DFT results

Q: What does r2SCAN meta-GGA give for ZrPtSi2 [Cmcm, #63]?
A: The Si–Si nearest-neighbor distance is 2.34 Å, the shortest Pt–Si bond length is 2.35 Å and the shortest Zr–Si bond length is 2.81 Å.

Q: What does r2SCAN+rVV10 give for CsRbTiTe3 [C2/m, #12]?
A: The shortest Ti–Te bond length is 2.54 Å, the shortest Rb–Te bond length is 3.59 Å and the shortest Cs–Te bond length is 3.83 Å.

Q: What does r2SCAN meta-GGA give for MgRhP [P-62m, #189]?
A: The shortest Rh–P bond length is 2.42 Å and the shortest Mg–P bond length is 2.66 Å.

Task: estimate the r2SCAN meta-GGA result for ScCuSi3 [P2/m].
Answer: shortest Cu–Si bond length 2.23 Å and shortest Sc–Si bond length 2.89 Å

Q: What does r2SCAN meta-GGA give for LaZrTaIr2 [I-4m2]?
A: The shortest Ta–Ir bond length is 2.63 Å, the shortest Zr–Ir bond length is 2.63 Å and the shortest La–Ir bond length is 3.47 Å.

Task: estimate the r2SCAN meta-GGA result for Ta2NbCo9 [R-3m, #166].
Answer: Co–Co nearest-neighbor distance 2.43 Å, shortest Ta–Co bond length 2.55 Å and shortest Nb–Co bond length 2.57 Å

Q: What does r2SCAN+rVV10 give for ordered LaSb0.25P0.75 [Pmmm, #47]?
A: The shortest La–P bond length is 2.98 Å and the shortest La–Sb bond length is 3.10 Å.

Q: What does r2SCAN meta-GGA give for FePd5P [P4/mmm, #123]?
A: The shortest Pd–P bond length is 2.41 Å and the shortest Fe–Pd bond length is 2.75 Å.

Task: estimate the r2SCAN meta-GGA result for InGa2F9 [P321].
Answer: shortest Ga–F bond length 1.89 Å and shortest In–F bond length 2.08 Å

Task: estimate the r2SCAN meta-GGA result for ordered ZnIn0.5Ga2.5 [Immm, #71].
Answer: shortest Zn–Ga bond length 2.53 Å and shortest Zn–In bond length 3.04 Å

Task: estimate the r2SCAN meta-GGA result for PbAl2S4 [Cccm].
Answer: shortest Al–S bond length 2.25 Å and shortest Pb–S bond length 3.11 Å

Q: What does r2SCAN meta-GGA give for Ca2N2At [C2/c]?
A: The N–N nearest-neighbor distance is 1.33 Å, the shortest Ca–N bond length is 2.25 Å and the shortest Ca–At bond length is 3.36 Å.

Task: estimate the r2SCAN meta-GGA result for CeAcPa2O8 [I-4m2, #119].
Answer: shortest Pa–O bond length 2.32 Å, shortest Ce–O bond length 2.46 Å and shortest Ac–O bond length 2.52 Å

Task: estimate the r2SCAN+rVV10 result for Tl2Cr2SnSe6 [C2/m].
Answer: shortest Cr–Se bond length 2.55 Å, shortest Sn–Se bond length 2.70 Å and shortest Tl–Se bond length 3.23 Å

Task: estimate the r2SCAN meta-GGA result for La2Ni16In [R3m].
Answer: Ni–Ni nearest-neighbor distance 2.38 Å, shortest Ni–In bond length 2.45 Å and shortest La–Ni bond length 2.82 Å

Q: What does r2SCAN meta-GGA give for WMn4Al3 [P4/mmm, #123]?
A: The shortest Mn–Al bond length is 2.51 Å and the shortest W–Mn bond length is 2.54 Å.

Q: What does r2SCAN meta-GGA give for Sc2RhPtGa4 [Amm2, #38]?
A: The shortest Rh–Ga bond length is 2.52 Å, the shortest Pt–Ga bond length is 2.56 Å, the shortest Sc–Rh bond length is 2.76 Å and the shortest Sc–Pt bond length is 2.80 Å.

Task: estimate the r2SCAN meta-GGA result for HfCrSi2 [Pbam, #55].
Answer: shortest Cr–Si bond length 2.37 Å, Si–Si nearest-neighbor distance 2.38 Å and shortest Hf–Si bond length 2.70 Å

Q: What does r2SCAN+rVV10 give for BaY5Bi6 [C2/m, #12]?
A: The shortest Y–Bi bond length is 3.08 Å and the shortest Ba–Bi bond length is 3.35 Å.

Task: estimate the r2SCAN+rVV10 result for Ag3NbSe4 [P-43m, #215].
Answer: shortest Nb–Se bond length 2.49 Å and shortest Ag–Se bond length 2.60 Å

Task: estimate the r2SCAN meta-GGA result for Cs3Ca4F12 [Im-3m, #229].
Answer: shortest Ca–F bond length 2.26 Å and shortest Cs–F bond length 3.09 Å

Q: What does r2SCAN+U give for MgCoF5 [P21/c, #14]?
A: The shortest Co–F bond length is 1.83 Å and the shortest Mg–F bond length is 1.94 Å.

Task: estimate the r2SCAN meta-GGA result for MnAu6Zn8 [R-3, #148].
Answer: shortest Au–Zn bond length 2.55 Å and shortest Mn–Au bond length 2.70 Å

Task: estimate the r2SCAN+U result for Mn3O5F [Pmn21, #31].
Answer: shortest Mn–O bond length 1.85 Å and shortest Mn–F bond length 2.03 Å

Q: What does r2SCAN meta-GGA give for NbNiZn2 [P4/mmm, #123]?
A: The shortest Ni–Zn bond length is 2.47 Å and the shortest Nb–Zn bond length is 2.80 Å.

Q: What does r2SCAN meta-GGA give for LaPdAl6 [P4/mmm, #123]?
A: The Al–Al nearest-neighbor distance is 2.51 Å, the shortest Pd–Al bond length is 2.56 Å and the shortest La–Al bond length is 3.31 Å.

Task: estimate the r2SCAN+rVV10 result for YTe [P63/mmc, #194].
Answer: shortest Y–Te bond length 3.10 Å

Q: What does r2SCAN meta-GGA give for Fr2Am3O6 [C2/m, #12]?
A: The shortest Am–O bond length is 2.30 Å and the shortest Fr–O bond length is 3.22 Å.

Q: What does r2SCAN+U+rVV10 give for CsWBr6 [R3m, #160]?
A: The shortest W–Br bond length is 2.50 Å and the shortest Cs–Br bond length is 3.72 Å.

Q: What does r2SCAN meta-GGA give for LaMg11 [I41/amd, #141]?
A: The Mg–Mg nearest-neighbor distance is 2.99 Å and the shortest La–Mg bond length is 3.76 Å.

Task: estimate the r2SCAN meta-GGA result for Ni2RhTe2 [P21/m, #11].
Answer: Ni–Ni nearest-neighbor distance 2.54 Å, shortest Ni–Te bond length 2.57 Å and shortest Rh–Te bond length 2.59 Å

Q: What does r2SCAN+U give for RbMnPuCl6 [P-31c, #163]?
A: The shortest Mn–Cl bond length is 2.56 Å, the shortest Pu–Cl bond length is 2.74 Å and the shortest Rb–Cl bond length is 3.30 Å.